Simulation summary

CuAlTe2 (Pm), at 1.5 GPa
functional: DD-PBE0
calculated smallest direct gap: 1.369 eV
experiment: CuAlTe2 (I-42d) at ambient pressure: band gap 2.06 eV

monoclinic Ga2AsSb (Cm), under uniaxial strain of -1.5% in the [100] direction
functional: r2SCAN meta-GGA
lowest optical phonon at the zone centre (negative if imaginary): 48.64 cm⁻¹

tetragonal Sr2ScO3Cl (P4/nmm), under uniaxial strain of +1.5% in the [110] direction
functional: r2SCAN+D3(BJ)-ATM
calculated band gap: 4.61 eV

hexagonal ScTaB4 (P6/mmm)
functional: OFR2
density of states within about 0.2 eV of the Fermi level: 0.150 states/eV per atom

monoclinic In3GaAs2Sb2 (C2/m)
functional: DFT-LDA
remark: doubtful: it includes the strain energy of another functional's geometry
formation energy: -0.01 eV/atom

tetragonal Sn4GeS5 (I4)
functional: WC
remark: doubtful: it includes the strain energy of another functional's geometry
formation energy: -0.49 eV/atom

rhombohedral InGa5BSb7 (R3m)
functional: PET-OMat-S+D3(BJ) (machine-learned potential)
elastic constant C44: 23.27 GPa
Poisson's ratio (Hill average): 0.280
Vickers hardness (empirical estimate): 4.008 GPa
longitudinal speed of sound in a polycrystal: 3.934 km/s
transverse speed of sound in a polycrystal: 2.174 km/s
elastic Debye temperature: 237.4 K

trigonal Y2Zn6Mg (P-3m1)
functional: HISS
density of states within about 0.2 eV of the Fermi level: 0.559 states/eV per atom

tetragonal Ca4Pt2FeNiN2 (I4/mmm), (001) in-plane biaxial strain of -0.8%
functional: r2SCAN+rVV10
density of states within about 0.2 eV of the Fermi level: 0.331 states/eV per atom
spin polarisation near the Fermi level: 34.60 %
largest spin moment on one atom: 2.377 μB

tetragonal SiS2 (I-42d), +1.12% [110]/[001] shear strain
functional: HSE12
calculated band gap: 4.54 eV

orthorhombic HfRhNiCu (Pmmm)
functional: OFR2
formation energy: -0.56 eV/atom

HfZrV10 (C2/m), +1.6% biaxial strain in the (001) plane, other dimensions held
functional: r2SCAN meta-GGA
density of states within about 0.4 eV of the Fermi level: 1.596 states/eV per atom
energy relative to the unstrained cell: 7.674 meV/atom
mean in-plane stress, positive in tension: 5.075 GPa